## TiGa2Sn2 in Fmmm, orthorhombic
r²SCAN results
net moment: 0.00 μB per atom